{"formula": "LuWO4", "sg": "P2/c", "xc": "r²SCAN", "minimum first-shell coordination distance d_min of Lu [Å]": 2.223, "d_max from Lu to its first coordination shell [Å]": 2.289}
{"formula": "MoNbS2Se2", "sg": "P-6m2", "xc": "r²SCAN+D3(BJ)", "elastic constant C33 [GPa]": 56.34, "elastic constant C44 [GPa]": 11.79, "isotropic Poisson ratio (VRH)": 0.255}